We ran r2SCAN on a neutral missing lithium atom in double perovskite Ba2LiOsO6 (40-atom cell) and found that its mean outward relaxation of the nearest neighbours around the defect is 0.052 angstrom and its max. displacement of host atoms is 0.052 angstrom. We ran HSE06+D3(BJ) on palladium niobium selenide (PdNb2Se6) (C2/m) (remark: doubtful: it includes the strain energy of another functional's geometry) and found that its formation enthalpy is -0.80 eV atom⁻¹. When AgInSn intermetallic (F-43m) is calculated with LDA (remark: doubtful), the mean density of states in a window of roughly ±0.4 eV centred on EF is 0.360 states/eV per atom. When the (1 1 0) surface of Y3Ru2Zn intermetallic (P4/mmm) (7.2 Å film) is calculated with r2SCAN, the work function is 3.73 eV. When the (11-20) surface of Co5Cu2 (R-3m) (3.7 Å film) is calculated with LDA, the mean density of states in a window of roughly ±0.2 eV centred on EF is 1.312 states/eV per atom, the degree of spin polarisation around EF is -71.87 % and the largest atomic spin magnetic moment is 1.848 Bohr magnetons. When a neutral missing aluminum atom in Ta4Mn5Al intermetallic (P4/mmm) (40-atom cell, from the pure elements) is calculated with r²SCAN+rVV10 (remark: doubtful: it includes the strain energy of another functional's geometry), the energy of formation is 2.27 eV. We ran HSE06 on calcium palladium gallium germanide (Ca3PdGa3Ge2) (P-62m) and found that its calculated band gap is 0.00 eV. When a lithium atom occupying a magnesium lattice site (6-fold site) in magnesium palladium oxide (Mg2PdO4) (Imma) (1 in 16) is calculated with PBEsol (remark: doubtful: the moment doesn't fit the electron count, so bands are partly filled on this k-mesh), the net spin magnetisation per cell is 0.793 Bohr magnetons and the largest atomic spin magnetic moment is 0.079 Bohr magnetons. When a neutral missing calcium atom in CaMnAsH (P4/nmm) (32-atom cell) is calculated with r2SCAN, the mean outward relaxation of the nearest neighbours around the defect is 0.239 angstrom and the max. displacement of host atoms is 0.241 angstrom. When a neutral missing gallium atom in Zr4AuGa intermetallic (P4/mcc) (24-atom cell) is calculated with HISS, the mean density of states in a window of roughly ±0.4 eV centred on EF is 0.870 states/eV per atom. When hafnium uranium nitride (HfUN2) (P4/mmm) is calculated with r2SCAN, the cell volume per atom is 12.9 Å^3/atom. When the (1 0 0) surface of HfTa2Al2 intermetallic (P4/mbm) (10.7 Å film) is calculated with HSE06, the work function is 4.12 eV. We ran r2SCAN on Y6Cu6TeSe2 (P-62m) and found that its cell volume per atom is 22.0 Å^3/atom. When Fe substituting for Nb in Nb2C (P-3m1) (1 in 18) is calculated with SCAN+rVV10 (remark: doubtful: it includes the strain energy of another functional's geometry), the substitutional energy is 2.33 eV. We ran HISS on a silver atom occupying a bismuth lattice site in Sc4ZrNi2Bi intermetallic (Fmmm) (1 in 4) and found that its mean density of states in a window of roughly ±0.4 eV centred on EF is 0.597 states/eV per atom. We ran PBEsol on BaIrGa6 intermetallic (P4/mmm) and found that its mean density of states in a window of roughly ±0.4 eV centred on EF is 0.388 states/eV per atom. When a neutral selenium-on-antimony antisite (5-fold site) in KSb2Se4 (P-1) (28-atom cell, from the pure elements) is calculated with r2SCAN (remark: doubtful: it includes the strain energy of another functional's geometry), the energy of formation is 1.72 eV. We ran BEEF-vdW on vacancy-ordered double perovskite Rb2ZrCl6(1 1 1) surface (5.8 Å film) and found that its calculated band gap is 3.85 eV. We ran PBEsol+DMFT on MgMnBi2S4Cl2(0 1 0) surface (C2/m) (5.7 Å film) (remark: not the ground state) and found that its highest long-lived on-site d-electron moment in the paramagnetic (PM) phase is 4.788 Bohr magnetons and its maximum short-time (τ = 0) d-shell moment is 4.809 Bohr magnetons. We ran HSE06 on a nickel atom occupying a platinum lattice site in PtAg3 intermetallic (P-6m2) (1 in 9) and found that its mean density of states in a window of roughly ±0.4 eV centred on EF is 0.291 states/eV per atom. We ran LDA on the (001) surface of Pt4NiCu4 (I4/mmm) (3.7 Å film) and found that its work function is 5.27 eV. When a neutral native aluminum interstitial in lithium aluminum sulfide (Li5AlS4) (P2_1/m) (40-atom cell, from the pure elements) is calculated with HSE06 (remark: doubtful: it includes the strain energy of another functional's geometry), the energy of formation is 4.71 eV. When a neutral missing nitrogen atom in barium ruthenium nitride (Ba2RuN2) (I4/mmm) (25-atom cell, from the pure elements) is calculated with vdW-DF-cx (remark: doubtful: it includes the strain energy of another functional's geometry), the energy of formation is 3.26 eV. We ran PBEsol on Sb substituting for Ti in TiGeO4 (P2/c) (1 in 4) and found that its lattice constant a is 4.474 angstrom, its b-axis lattice constant is 5.432 angstrom, its cell length c is 4.908 angstrom, its mean distance between the dopant and its 6 nearest neighbours is 1.995 angstrom and its volumetric strain based on volume per atom is 2.441 %. When S substituting for As (site 4 of 4) in Al7P3As4 (P1) (1 in 8) is calculated with GAM, the substitutional energy is 0.46 eV. When Pb3SnS2Se2(1 1 0) surface (P4/mmm) (6.0 Å film) is calculated with HSE06, the ionization potential is 4.68 eV. We ran PBEsol on a neutral Ti vacancy (site 1 of 3) in Ti5Co6Cu (C2/m) (24-atom cell) and found that its mean density of states in a window of roughly ±0.4 eV centred on EF is 0.720 states/eV per atom. We ran HSE06 on a fluorine atom occupying an oxygen lattice site in Cs2IrOCl5 (Cmcm) (1 in 4) (remark: doubtful) and found that its calculated widest DOS gap near the Fermi level EF is 1.697 eV. We ran HSE03 on the (1 1 1) surface of cesium thorium iodide (Cs2ThI6) (Fm-3m) (20.6 Å film) and found that its EA is 2.55 eV. When Hf2Ni2Sn intermetallic (P4_2/mnm) is calculated with MACE-MPA-0 (machine-learned potential), the cell volume per atom is 16.9 Å^3/atom. We ran PET-OMat-S (machine-learned potential) on the (0 1 0) surface of iron palladium antimonide (FePdSb4) (P2_1/c) (12.7 Å film) and found that its specific surface energy is 0.41 J m⁻². When a two-dimensional crystal of ordered Sb2SSe0.5Te1.5 (Cm) (2 layers) is calculated with LDA (remark: doubtful), the ionization potential is 6.02 eV.